DFT results

crystal; case; method; remark; Arrhenius activation energy of the reaction from the adsorbed state at 250 °C [eV]; common logarithm of the forward reaction rate coefficient (per second, from the adsorbed state) at 250 °C; log10 of the probability of reaction per gas-surface collision at 250 °C
bare TiN(100); "reaction Ru(EtCp)2 → C14H17Ru* + H* (by C-H scission, on the surface's metal atoms; Ru(EtCp)2 = bis(ethylcyclopentadienyl)ruthenium) at a full inhibitor layer of methanesulfonic acid (bound by MeSO3H → CH3SO3* + ½ H2; 5.6 per nm²), 1.78 nm² cell, gas at 10 Pa"; transition-state theory on optB88-vdW//r2SCAN+rVV10; "not checked against measurements; a surface atom is drawn up, over an unknown barrier; from a constrained structure, not a true saddle; its electronic state is in doubt; with estimated vibrations"; 6.57; -49.8; -60.9